First-principles data

| formula | symmetry | case | functional | remark | result |
|---|---|---|---|---|---|
| Ta2CN | P3m1 | (11-20) surface, 9.7 Å film | LDA | - | N(E) within ~0.2 eV of EF 0.483 states/eV per atom |
| rock-salt MnO | Fm-3m | (001) surface, 11.1 Å film | PBE | not the ground state | N(E) within ~0.2 eV of EF 0.337 states/eV per atom; spin polarization near the Fermi level 37.48 %; maximum spin magnetic moment on a single atom 4.402 μB |
| trigonal intermetallic PtNiAl3 | P3m1, trigonal | (11-20) facet, slab thickness = 4.1 Å | PBEsol | doubtful | N(E) within ~0.2 eV of EF 0.523 states/eV per atom |
| trigonal intermetallic Nb2CoCuSn2 | P3m1, trigonal | (11-20) facet, slab thickness = 6.5 Å | PBE | - | N(E) within ~0.2 eV of EF 0.778 states/eV per atom |
| Ti3Ta3Ru4Cu2 | P-3m1 | (10-10) surface, 3.8 Å film | PBE | - | N(E) within ~0.2 eV of EF 0.964 states/eV per atom |
| NiSi (nickel monosilicide) | - | (001)-oriented film, ≈8-Å-thick layer | rev-vdW-DF2 | - | N(E) within ~0.2 eV of EF 0.478 states/eV per atom |
| hexagonal intermetallic AgAl3 | P-6m2, hexagonal | (11-20) facet, slab thickness = 7.2 Å | LDA | doubtful | N(E) within ~0.2 eV of EF 0.440 states/eV per atom |
| monoclinic intermetallic ZrTi2FeNi2 | P21/m, monoclinic | (010) facet, slab thickness = 8.2 Å | PBEsol | doubtful | N(E) within ~0.2 eV of EF 0.824 states/eV per atom |